Q: What does PBEsol give for Ga2NP in R3m (uniaxial strain ε = -1% along [1-100]) (remark: doubtful)?
A: The electron-phonon coupling constant λ is 0.159 and the electrons' mean free path at 300 K is 24.63 nm.

Task: estimate the PBEsol result for Al5Ga in Cmmm.
Answer: electron-phonon coupling constant λ 0.512 and electrons' mean free path at 300 K 15.68 nm

Task: estimate the r2SCAN result for WMoGe4 in C2/m.
Answer: electron-phonon coupling constant λ 0.129 and electrons' mean free path at 300 K 19.59 nm

Q: What does r2SCAN give for Zr2MoRu in Fm-3m?
A: The electron-phonon coupling constant λ is 0.519 and the electrons' mean free path at 300 K is 5.881 nm.

Q: What does r2SCAN give for BaAgInSn2 in Imm2?
A: The electron-phonon coupling constant λ is 0.495 and the electrons' mean free path at 300 K is 6.853 nm.

Q: What does r2SCAN give for TiZn in Pmma (at the lattice parameters of TiAl)?
A: The electron-phonon coupling constant λ is 0.391 and the electrons' mean free path at 300 K is 3.387 nm.

Q: What does r2SCAN give for V2NbSb in Ama2 (remark: doubtful)?
A: The electron-phonon coupling constant λ is 0.397 and the electrons' mean free path at 300 K is 3.206 nm.

Task: estimate the r2SCAN result for NbW3CN3 in Pmm2.
Answer: electron-phonon coupling constant λ 0.755 and electrons' mean free path at 300 K 4.611 nm

Task: estimate the r2SCAN result for MoAg in Amm2.
Answer: electron-phonon coupling constant λ 0.583 and electrons' mean free path at 300 K 2.942 nm

Task: estimate the r2SCAN result for BaIn2 in Fd-3m.
Answer: electron-phonon coupling constant λ 0.669 and electrons' mean free path at 300 K 5.178 nm

Task: estimate the r2SCAN result for CaZnAl in C2/m.
Answer: electron-phonon coupling constant λ 0.394 and electrons' mean free path at 300 K 8.012 nm

Task: estimate the r2SCAN result for TiMo2Ir in F-43m.
Answer: electron-phonon coupling constant λ 0.721 and electrons' mean free path at 300 K 2.697 nm

Q: What does r2SCAN give for TiSi in Cmcm?
A: The electron-phonon coupling constant λ is 0.152 and the electrons' mean free path at 300 K is 15.21 nm.

Q: What does PBEsol give for Y2GaAg in Fm-3m (remark: doubtful: two programs disagree under PBEsol)?
A: The electron-phonon coupling constant λ is 0.404.

Task: estimate the PBEsol result for Zr2CuB2 in Cmmm (at the lattice parameters of Ti2CuB2).
Answer: electron-phonon coupling constant λ 0.314 and electrons' mean free path at 300 K 8.989 nm

Task: estimate the r2SCAN result for NbMoGe4 in C2/m.
Answer: electron-phonon coupling constant λ 0.271 and electrons' mean free path at 300 K 9.300 nm